{"formula": "IF", "sg": "Cmcm, #63", "xc": "rVV10", "remark": "doubtful: it relaxed to a cell whose proportions differ from the given one's by over 8%", "volume [Å³/atom]": 27.3}
{"formula": "SrAu₂GeSn", "sg": "Imm2, #44", "xc": "PBEsol", "bulk modulus [GPa]": 75}
{"formula": "Na2AlF5", "sg": "P4/mmm", "xc": "sX-LDA", "calculated smallest direct gap [eV]": 8.629}
{"formula": "NiAu₅", "sg": "Cmmm, #65", "xc": "LDA+SOC", "density of states within about 0.2 eV of the Fermi level [states/eV per atom]": 0.465}
{"formula": "rhombohedral BaTiO3", "sg": "R3m", "xc": "PBEsol", "remark": "doubtful: two programs disagree under PBEsol", "mean linear thermal expansion coefficient at 300 K [10⁻⁶/K]": 6.568, "thermal expansion coefficient along the c axis at 300 K [10⁻⁶/K]": 4.626, "mean Grüneisen parameter at 300 K": 0.923, "experimental value": "BaTiO3 (P4mm): linear thermal expansion coefficient 10.2 10⁻⁶/K (ceramic, 296 K), linear thermal expansion coefficient 6.2 10⁻⁶/K (single crystal, along c, 277 to 293 K); BaTiO3 (tetragonal perovskite, P4mm): Grüneisen parameter 1 (293 K)"}
{"formula": "Mo₂Si", "sg": "I4/mcm, #140", "case": "lattice fixed to that of Ta₂Si", "xc": "HSE06", "remark": "without LO-TO splitting", "highest zone-center phonon frequency [cm-1]": 399}
{"formula": "CuIn₃As₂S₂", "sg": "P-4m2, #115", "xc": "HSE12s", "volume [Å³/atom]": 24.9}
{"formula": "LiPtGa₂", "sg": "Fm-3m, #225", "xc": "r2SCAN+rVV10", "density of states within about 0.2 eV of the Fermi level [states/eV per atom]": 0.222, "mean Fermi velocity [10⁵ m/s]": 11.06}